Simulation summary

Within hybrid DFT (HSE06), a neutral Lu monovacancy in scheelite LuPO4 (24 atoms per supercell, pure elements as reference) (remark: doubtful: it includes the strain energy of another functional's geometry) is found to have a formation energy of 16.3 eV.
A neutral S-on-Sn antisite (site 2 of 2) in Ta2Sn2S7Se [P3m1] (48-atom cell, from the pure elements) was studied in DFT (r2SCAN) (remark: doubtful: it includes the strain energy of another functional's geometry), where its formation energy equals 3.1 eV.
Within rVV10, a neutral Sn monovacancy in SnVS3Te [P3m1, #156] (24 atoms per supercell, pure elements as reference) is found to have a formation energy of 4.7 eV.
Within DFT (r2SCAN), neutral Ge on the N site (next to 3 Ge and 1 Si) in ordered Sn0.5Ge2Si0.5N4 [F-43m, #216] (28 atoms per supercell, pure elements as reference) is found to have a formation energy of 6.0 eV.